Computed values

InAlP2 (P-4m2) with C on 3.12% of the P sites (6.8×10²⁰ cm⁻³) (ordered alloy, periodic array of neutral dopants, at the undoped r2SCAN lattice, no spin-orbit coupling) was studied in HSE06 on r²SCAN geometries (remark: this method missed its lab check), where its c-axis optical mass m*$_{opt}$ (undoped host, rigid bands, same hole concentration) equals 0.710 mₑ and its optical effective mass in the plane normal to c of the pure host with the Fermi level rigidly shifted to give the same hole density equals 0.606 mₑ. Within r²SCAN, heavily S-doped InN (P6₃mc) at a doping level of 4.5×10²⁰ cm⁻³ (1.39% of N replaced) (without spin-orbit coupling, periodic arrangement of neutral dopant atoms, undoped bulk r2SCAN cell dimensions) (remark: the same calculation in HSE06 missed its lab check) is found to have a free-carrier optical mass for light polarised along c (rigid-band host, equal electron concentration) of 0.314 mₑ and an optical effective mass perpendicular to the c axis (undoped host, rigid bands, same electron concentration) of 0.344 mₑ. Within r²SCAN, Tl-doped Si$_{3}$Ge (P-4m2, 1.5×10²¹ cm⁻³, 4.17% of Si sites substituted) (ordered alloy, charge-neutral dopants repeated periodically, Si_2Ge_2-coordinated site, cell at the pristine-host r2SCAN lattice, site symmetry mm2 (C2v), spin-orbit omitted) (remark: the same calculation in HSE06 missed its lab check; another form is close in energy, and other methods may prefer it) is found to have a c-axis optical mass m*$_{opt}$ (undoped host, rigid bands, same hole concentration) of 0.374 mₑ and an optical effective mass in the plane normal to c of the pure host with the Fermi level rigidly shifted to give the same hole density of 0.373 mₑ. Be-doped InAlP$_{2}$ (P-4m2, 3.12% of Al sites substituted, 3.4×10²⁰ cm⁻³) (periodically doped ordered alloy, neutral impurities, r2SCAN cell parameters from before doping, excluding SOC) was studied in LAK on r²SCAN geometries (remark: the same calculation in HSE06 missed its lab check), where its c-axis optical mass m*$_{opt}$ (undoped host, rigid bands, same hole concentration) equals 0.749 mₑ and its optical effective mass in the plane normal to c of the pure host with the Fermi level rigidly shifted to give the same hole density equals 0.591 mₑ.